First-principles data

- Ba2CaO6W (#87), neutral Li in an interstitial position (Li_{i}), 30-atom cell, μi = μi(pure element): PBE (remark: doubtful: it includes the strain energy of another functional's geometry) formation energy 1.57 eV
- CHf4N2 (#67), neutral C antisite on the N site (C_{N}) (site 2 of 2), supercell of 28 atoms: r2SCAN density of states within about 0.4 eV of the Fermi level 0.445 states/eV per atom
- I-Cu2S4W, two-dimensional structure, 2-layer slab: PBE+D3(BJ) electron affinity 4.16 eV
- anatase-type ZrO2 (I41/amd), (001) surface, 13.5 Å film: HSE06@PBE ionization energy 7.14 eV
- CoCu3(11-20) surface (#166), 3.7 Å thick: PBEsol work function 4.54 eV
- M'-O4TaY, neutral vacancy on the Y sublattice (V_{Y}), 24-atom cell, μi = μi(pure element): PBEsol (remark: doubtful: it includes the strain energy of another functional's geometry) formation energy 14.60 eV
- Ge5Pb(001) surface (#12), 9.8 Å thick: RPBE+D3 work function 4.46 eV
- Hf2NiRu (#123): PBE density of states within about 0.2 eV of the Fermi level 0.735 states/eV per atom, shear modulus (Hill average) 65.47 GPa, Young's modulus (Hill average) 174.3 GPa, elastic constant C11 284.2 GPa, elastic constant C12 115.6 GPa, elastic constant C13 127.0 GPa